r2SCAN gives trigonal CsAsTeO6 in P312, no. 149 a magnetic moment per atom of 0.00 μB/atom.

r2SCAN gives Ba2AgO3 in Immm a magnetic moment per atom of 0.00 μB/atom.